Ga2O3(01-12) [R-3c] covered by Lu2O3(100) [Ia-3]; r2SCAN+rVV10 with HSE06 band edges; valence offset (film less substrate) 1.35 eV; conduction offset (film less substrate) 2.44 eV